First-principles data

Within r²SCAN, Rh at the coincidence interface of Cu(111) with N-terminated TiN(111) (one solute atom per 0.66 nm², matched at 4:3 surface cells, rotated by 30°, TiN strained by -2.4% and -2.4%) (remark: not checked against measurements; an idealized interface, with no sites tried inside the TiN) is found to have a surface segregation energy E$_{seg}$^surf relative to substitution in bulk Cu, solute on the TiN fracture surface (negative if bound) of 0.78 eV. Y at a Σ = 5 (001) twist boundary in fcc Cu (solute coverage of one atom per 0.64 nm²) was studied in r²SCAN (remark: not checked against measurements), where its energy change on moving the solute from a substitutional site in bulk Cu to its most stable site on either fracture surface equals -2.07 eV. Ga-doped Cu(111)/bcc Ta(110) coincidence interface (interfacial solute density of one atom per 0.78 nm², 14:10 surface cells in coincidence at 10.2°, tantalum layer strained by 3.1% and -2.7%) was studied in r²SCAN (remark: not checked against measurements; an idealized interface, with no sites tried inside the Ta; the conductor would break within itself first), where its free-surface segregation energy in copper, solute on the Cu fracture surface, referenced to a bulk substitutional site (negative if bound) equals -0.47 eV.